DFT results

Compound & Space group & Case & Method & Result \\
\hline
V2SSe3 & Pmn21 & - & DFT (LDA) & density of states within about 0.4 eV of the Fermi level 0.726 states/eV per atom; spin polarisation near the Fermi level 13.10 %; largest spin moment on one atom 0.700 μB \\
CrN₆Nb₃Ti₂ & P3m1, No. 156 & in the Hf₂Nb₃CrN₆ lattice & DFT (r2SCAN) & density of states within about 0.4 eV of the Fermi level 0.437 states/eV per atom; spin polarisation near the Fermi level 4.60 %; largest spin moment on one atom 2.620 μB \\
Co₄Nb₈Sb₃Sn & Cm, No. 8 & - & DFT (r2SCAN) & density of states within about 0.4 eV of the Fermi level 0.709 states/eV per atom \\
Mo₆Ti₇ & R3̄m, No. 166 & - & DFT-PBEsol & density of states within about 0.4 eV of the Fermi level 1.067 states/eV per atom \\
NbRuSi & Pnma, No. 62 & - & DFT (r2SCAN) & density of states within about 0.4 eV of the Fermi level 0.624 states/eV per atom \\
Hf₂S₂SnTe₆Ti & P2/m, No. 10 & - & TM & density of states within about 0.4 eV of the Fermi level 0.346 states/eV per atom \\
Ga₅Ir₂ & C2/c, No. 15 & uniaxially strained by -3% along [010], zero transverse strain & r²SCAN+SOC & density of states within about 0.4 eV of the Fermi level 0.174 states/eV per atom \\
As₈InPbSi₂Zn₄ & Amm2, No. 38 & uniaxially strained by +2% along [010], zero transverse strain & DFT-PBEsol & density of states within about 0.4 eV of the Fermi level 0.312 states/eV per atom; energy relative to the unstrained cell 2.641 meV/atom; uniaxial stress, positive in tension 2.021 GPa \\